Simulation summary

Pt2CuAl6 (space group P-3m1) / TM / formation energy from the elements: -0.5 eV/atom
GaBP2 (space group R3m, No. 160) / DFT (PBEsol) / formation energy from the elements: -0.2 eV/atom
Al6PSb5 (space group P3m1, No. 156) / DFT (LDA) / formation energy from the elements: -0.2 eV/atom
ordered Hf0.5Zr0.5Rh3 (space group P4/mmm, No. 123) / BEEF-vdW / formation energy from the elements: -0.7 eV/atom
Ga2GeTe (space group I-42d, No. 122) / DFT (LDA) / formation energy from the elements: -0.2 eV/atom
In2Al5P7 (space group R3m) / PET-MAD-S 1.6 (machine-learned potential) / formation energy from the elements: -0.6 eV/atom
Pt3Pd2 (space group P-3m1, No. 164) / SevenNet-l3i5 (machine-learned potential) / formation energy from the elements: 0.0 eV/atom
Ti3Pt3GeSi2 (space group Imm2, No. 44) / BEEF-vdW / formation energy from the elements: -0.8 eV/atom
V2Ir3Ga (space group P4/mmm, No. 123) / LAK / formation energy from the elements: -0.6 eV/atom
BaMgAu2Al2 (space group P-3m1, No. 164) / r2SCAN+SOC / formation energy from the elements: -0.7 eV/atom
Rb3LaBr6 (space group R-3, No. 148) / DFT (LDA) / formation energy from the elements: -2.1 eV/atom
TaPtGe (space group P21/m) / DFT (PBEsol) / formation energy from the elements: -0.4 eV/atom